Computed values

PBEsol predicts that F₁₆La₃Na₃O₂Sr₃ (P1, no. 1) (dopants on mutually distant sites) (remark: doubtful: the reference from which the result counts may be unsound) has a pair interaction energy E_int (negative values indicate attraction) of -0.081 eV.

HISS gives Zr4Ti7VMo4 (I4/mmm) (middle pair) (remark: doubtful: it includes the strain energy of another functional's geometry) a pair interaction energy E_int (negative values indicate attraction) of 0.038 eV.

SCAN0 gives ordered In₀.₁₂₅Ga₀.₈₇₅As₀.₁₂₅P₀.₈₇₅ (Pm, no. 6) (pair in the middle configuration) (remark: doubtful: it includes the strain energy of another functional's geometry) a pair interaction energy E_int (negative values indicate attraction) of 0.102 eV.

HSE06 gives Fe₂₅Ir₂ (Immm, no. 71) (close dopant pair) (remark: doubtful: it includes the strain energy of another functional's geometry) a pair interaction energy E_int (negative values indicate attraction) of 0.215 eV.